DFT results

## SnSiO4 (space group P6_3)
PBEsol results
remark: doubtful: the cell and its end members may not have kept one structure
energy of mixing from SiO2 and SnO2 in the P6322 structure: 5.743 meV/atom

## Sn3SiO8 (space group P3)
r²SCAN-L results
remark: doubtful: the cell and its end members may not have kept one structure
energy of mixing from SiO2 and SnO2 in the P6322 structure: 11.90 meV/atom

## SnSi3O8 (space group P3)
SevenNet-0 (machine-learned potential) results
remark: doubtful: the cell and its end members may not have kept one structure
energy of mixing from SiO2 and SnO2 in the P6322 structure: 4.704 meV/atom